Calculated properties

Crystal	Symmetry	Case	Method	Remark	Result
rhombohedral BiFeO3	R3c	+5.4% shear, axes [0001] and [11-20]	r²SCAN+rVV10	doubtful	hole mass (harmonic mean over directions) 1.880 m_e
Cd2 Pb3 S3 Te2	R3m	uniaxial [1-100] strain of +1.5%	HSE06	-	theoretical band gap 1.12 eV
Cd2SnGeAs4	Ama2	-	PBEsol	-	density of states within about 0.4 eV of the Fermi level 0.212 states/eV per atom; energy relative to the I-42m order 25.76 meV/atom
La6Co2Pt	P-31m	on the lattice of La6Co2Ni	HSE06	-	density of states within about 0.2 eV of the Fermi level 0.703 states/eV per atom